GaSbO₄ [P2₁/c, monoclinic] was studied in DFT-r2SCAN, where its bulk modulus equals 205 GPa.
Within DFT-r2SCAN, intermetallic Mn₃FeOs₄ [Amm2, orthorhombic] is found to have a largest atomic moment of 3.17 μB, a magnetisation of 0.03 T and a size of the spin polarisation at Fermi level of 0.00 %.
lanthanum copper gold arsenide (La₄CuAu₂As₈) [P2, monoclinic] was studied in DFT-r2SCAN, where its net moment equals 0.00 μB/atom.
RbYHf2O6 [P4/mmm] was studied in r²SCAN+rVV10, where its elongation of the equilibrium shape equals 1, its flatness of the equilibrium shape equals 2.29, its share of the equilibrium shape on its main form of face equals 60 %, its mean surface energy of the equilibrium shape equals 0.69 J/m², its formation energy of a 5 nm particle equals -3.319 eV per atom and its sphericity of the equilibrium shape equals 0.81.
Zr₆ON₅ [C2/m, monoclinic] was studied in DFT-r2SCAN, where its shear modulus equals 138 GPa and its Young's modulus equals 349 GPa.
hafnium zirconium oxide (HfZrO₄) [P4̄m2, tetragonal] was studied in r²SCAN+rVV10, where its net moment equals 0.00 μB/atom.
barium ruthenium silicide (BaRuSi) [P4/nmm, tetragonal] was studied in DFT-r2SCAN, where its shear modulus equals 17 GPa and its Young's modulus equals 42 GPa.
The (221) surface of V2MoRu [Fm-3m] was studied in r²SCAN+rVV10, where its work function equals 4.11 eV.
Within DFT-r2SCAN, potassium rhodium oxide (KRh₃O₆) [Cmcm, orthorhombic] is found to have an energy of formation of -1.09 eV/atom.
titanium germanide (TiGe) [Fm3̄m, cubic] was studied in DFT-r2SCAN, where its volume equals 17.3 Å³/atom.
Within DFT-r2SCAN, GdSiBO₅ [P2₁/c, monoclinic] is found to have a shear modulus of 84 GPa and a Young's modulus of 213 GPa.
Within DFT-r2SCAN, thallium hafnium tantalum oxide (TlHf₉TaO₂₁) [P1̄, triclinic] is found to have a net moment of 0.00 μB/atom.
Within DFT-r2SCAN, Ba2Mg14Pt8Cu21 [R-3m] is found to have a bulk modulus of 68 GPa.
thoreaulite (SnTa₂O₆) was studied in r²SCANh, where its computed least direct gap equals 3.12 eV, its density equals 8.14 g/cm³ and its energy above competing phases equals 11 meV/atom.
Within r²SCAN+rVV10, copper niobium molybdenum selenide (CuNbMo₂Se₆) [P6₃/mcm, hexagonal] is found to have a volume of 19.3 Å³/atom.
K₂HfO₂(O₂) [C2/c, monoclinic] was studied in DFT-r2SCAN, where its computed band gap equals 3.97 eV.